At the HSE06 level, the (110) face of tetragonal MnNi2Ga3 (space group No. 123) (film thickness 7.7 Å) (remark: doubtful) shows a density of states N(E) averaged over approximately E_F ± 0.2 eV of 0.309 states/eV per atom. At the HSE06 level, cubic Ba2LaFeO6 (space group No. 225) (remark: not the ground state) shows an a-axis lattice constant of 8.376 Å, a density of 6.390 g cm⁻³, an avg. NN distance r_NN of 2.133 Å and a mean interatomic distance between barium and its 12 nearest neighbouring atoms of 2.970 Å. According to BLYP, the (110) surface of SrGeV2O8 (space group C2/m) (9.2 Å film) (remark: doubtful: it includes the strain energy of another functional's geometry) has a specific surface energy of 0.66 J m⁻². According to r²SCAN, Sb substituting for As in monoclinic Ga2AlPAs2 (space group No. 8) (1 out of 10) has a calculated maximum gap around the Fermi energy of 1.655 eV and a calculated highest occupied to lowest unoccupied eigenvalue gap of 1.655 eV. At the HSE06 level, Hf substituting for Ti (site 2 of 2) in triclinic Ti2WMoC3 (space group No. 1) (1 out of 8) shows a density of states N(E) averaged over approximately E_F ± 0.4 eV of 0.289 states/eV per atom. According to HSE06, monoclinic ordered PdSe0.5S1.5 (space group No. 4) has a density of states N(E) averaged over approximately E_F ± 0.4 eV of 0.018 states/eV per atom. According to HSE06, a neutral missing Ta atom (next to 10 Ir and 2 Ta) in orthorhombic Ta3Ir5 (space group No. 65) (supercell of 32 atoms, under iridium-rich conditions) (remark: doubtful: it includes the strain energy of another functional's geometry) has an E_f of 1.14 eV. At the PBEsol level, orthorhombic Zn7S3Te2Se2 (space group No. 44) shows a volume per atom of 22.4 A^3/atom. According to r²SCAN, tetragonal Na2PdH4 (space group No. 139) has an a-axis lattice constant of 5.273 Å and a lattice constant c of 6.515 Å. According to r²SCAN, Te substituting for Ca in tetragonal CaCuO2 (space group No. 123) (1 out of 8) has a density of states N(E) averaged over approximately E_F ± 0.4 eV of 0.159 states/eV per atom. According to SCAN+rVV10, As substituting for Ge in rhombohedral ordered Ge0.125Si0.875 (space group No. 166) (+0.8% biaxial strain in the (0001) plane (cubic {111}), 1 in 4 substituted) has a density of states N(E) averaged over approximately E_F ± 0.4 eV of 0.425 states/eV per atom. According to PBEsol, Cl substituting for Ge in FeSi-type RuGe (12.5% Cl substitution) has a calculated highest occupied to lowest unoccupied eigenvalue gap of 0.000 eV. At the r²SCAN level, W substituting for Cd in wurtzite CdS (1 out of 18) shows a calculated highest occupied to lowest unoccupied eigenvalue gap of 0.000 eV. At the HISS level, the (010) face of monoclinic RhNbO4 (space group No. 13) (film thickness 5.7 Å) shows an electron affinity (EA) of 5.19 eV. According to PBEsol, a neutral N self-interstitial in rhombohedral CsCdN3O6 (space group No. 146) (supercell of 33 atoms) has a total magnetization of the cell of 1 μ_B and a maximum local spin moment of 0.159 μ_B. According to HSE06, In substituting for Cd in tetragonal ordered Mg0.4Cd0.4Zn0.2Te (space group No. 119) (25% In substitution) (remark: doubtful: a missing or small moment may come from starting with too little spin, or none) has a calculated maximum gap around the Fermi energy of 1.472 eV, a total magnetization of the cell of 0.000 μ_B and a maximum local spin moment of 0.000 μ_B. At the PBEsol level, orthorhombic La2GaTe (space group No. 63) shows a volume per atom of 30.1 A^3/atom. According to MACE-MPA-0 (machine-learned potential), Ba substituting for Sr in rhombohedral Sr2Pt3Sn (space group No. 166) (1 out of 8) has a substitution energy of 0.48 eV. At the HISS level, monoclinic TiCl3 (space group No. 15) shows a calculated highest occupied to lowest unoccupied eigenvalue gap of 3.259 eV and a maximum local spin moment of 0.869 μ_B. According to PBEsol+DMFT, monoclinic CaMn2Bi2 (space group No. 11) (remark: not the ground state) has a largest long-lived d-shell local moment in the paramagnetic state of 3.522 μ_B and a largest instantaneous d-shell magnetic moment of 3.668 μ_B. At the HISS+SOC level, the (001) face of orthorhombic Lu2ZrO5 (space group No. 63) (film thickness 5.4 Å) shows a calculated smallest direct gap of 4.915 eV. According to r²SCAN, tetragonal Rb2NaHgF6 (space group No. 87) has an a-axis lattice constant of 6.126 Å, a lattice constant c of 9.003 Å, a density of 4.998 g cm⁻³, an avg. NN distance r_NN of 2.326 Å and a shortest interatomic distance d_min of 2.121 Å. At the r²SCAN level, Te substituting for Sb (site 3 of 4) in triclinic In6PAsSb4 (space group No. 1) (1 out of 8) shows an a-axis lattice constant of 4.572 Å, a b of 7.369 Å, a lattice constant c of 11.88 Å, an avg. dopant–NN distance (4 neighbors) of 2.963 Å and a ΔV_atom/V_atom of 1.083 %. According to TPSS, Pb substituting for La (site 2 of 2) in triclinic La2W2O9 (1 out of 4) (remark: doubtful: it includes the strain energy of another functional's geometry) has a substitution energy of 7.77 eV.